Computed values

When ordered Ta3Te1.5S0.5 (Amm2, #38) (at 4 gigapascals) is calculated with r2SCAN+D3(BJ), the longest distance from Ta to its first shell of neighbours is 3.391 Å and the change in volume is -5.583 %.
We ran HSE06 on tantalum pentoxide (C2/m, #12) (ε_[001] = +2.4%, uniaxial) and found that its longest distance from Ta to its first shell of neighbours is 2.065 Å and its mean transverse strain is -0.490 %.
We ran HSE06 on thoreaulite (Ta2SnO6) (ε_[010] = -2%, uniaxial) and found that its longest distance from Ta to its first shell of neighbours is 2.144 Å and its mean transverse strain is 0.706 %.
When TaNb2VN4 (Pmm2, #25) (at 3 gigapascals) is calculated with r²SCAN, the longest distance from Ta to its first shell of neighbours is 2.176 Å and the change in volume is -0.872 %.
When Ta5Nb4 (Fmmm, #69) (ε_[010] = -1.5%, uniaxial) is calculated with r²SCAN, the longest distance from Ta to its first shell of neighbours is 2.879 Å.
When lanthanum tantalate (Pbca, #61) ((001) biaxial strain, ε = +1.2%) is calculated with HSE06, the longest distance from Ta to its first shell of neighbours is 2.089 Å and the strain normal to the (001) plane is -1.248 %.
When TaTi2S2Se4 (Cm, #8) ((001) biaxial strain, ε = -1.5%) is calculated with r2SCAN+D3(BJ), the longest distance from Ta to its first shell of neighbours is 2.581 Å and the strain normal to the (001) plane is 0.762 %.
We ran PBEsol on TaVO5 (Pmc2_1, #26) ((001) biaxial strain, ε = +1.5%) and found that its longest distance from Ta to its first shell of neighbours is 2.031 Å and its strain normal to the (001) plane is -0.452 %.
We ran r²SCAN on TaVCo2 (P2_1/m, #11) (at 12 gigapascals) and found that its longest distance from Ta to its first shell of neighbours is 3.371 Å and its change in volume is -5.976 %.
When ordered Ta0.2Nb0.8Ru (P2/m, #10) (ε_[001] = +2.4%, uniaxial) is calculated with r²SCAN, the longest distance from Ta to its first shell of neighbours is 2.654 Å and the mean transverse strain is -0.793 %.
We ran r²SCAN on Ta3V3N10 (Amm2) and found that its longest distance from Ta to its first shell of neighbours is 2.170 Å.
When ordered Ta0.3Nb0.7 (C2/m, #12) ((010) biaxial strain, ε = +1%) is calculated with r²SCAN, the longest distance from Ta to its first shell of neighbours is 2.913 Å and the strain normal to the (010) plane is -1.235 %.
When Ta5Ag3 (C2/m) (+0.8% biaxial strain in the (010) plane) is calculated with r²SCAN, the longest distance from Ta to its first shell of neighbours is 3.442 Å and the strain normal to the (010) plane is -0.722 %.
We ran r²SCAN on TaNb2Co2Al7 (Cm) (+0.75% uniaxial strain along [010]) and found that its longest distance from Ta to its first shell of neighbours is 2.890 Å and its mean transverse strain is -0.135 %.
When Ti3TaC3 (Cmcm, #63) is calculated with r²SCAN, the longest distance from Ta to its first shell of neighbours is 2.174 Å.
We ran r2SCAN+D3(BJ) on TaSe5 (Cmcm, #63) and found that its longest distance from Ta to its first shell of neighbours is 2.673 Å.
We ran r²SCAN on Ta6V2Pd (Immm, #71) (ε_[010] = +0.5%, uniaxial) and found that its longest distance from Ta to its first shell of neighbours is 3.289 Å and its mean transverse strain is -0.161 %.
When ordered Ta0.5Nb0.5Pd3 (P2_1/m, #11) (at 2 gigapascals) is calculated with r²SCAN, the longest distance from Ta to its first shell of neighbours is 2.820 Å and the change in volume is -0.875 %.
We ran r²SCAN on HfTaNb4B8 (C2/m) (+0.75% biaxial strain in the (001) plane) and found that its longest distance from Ta to its first shell of neighbours is 2.511 Å and its strain normal to the (001) plane is -0.282 %.
When ordered Ta0.5Nb0.5RuCu2 (Pmm2, #25) is calculated with r²SCAN, the longest distance from Ta to its first shell of neighbours is 2.726 Å.
When wolframite-type scandium tantalate (ε_[010] = +2.4%, uniaxial) is calculated with HSE06, the longest distance from Ta to its first shell of neighbours is 2.140 Å.
We ran r²SCAN on Ta3Ti3WIr5 (Cmm2, #35) (at 5 gigapascals) and found that its longest distance from Ta to its first shell of neighbours is 3.498 Å and its change in volume is -1.825 %.
When Ta2PdS6 (C2/m, #12) ((001) biaxial strain, ε = +1.5%) is calculated with r2SCAN+D3(BJ), the longest distance from Ta to its first shell of neighbours is 2.596 Å and the strain normal to the (001) plane is -0.372 %.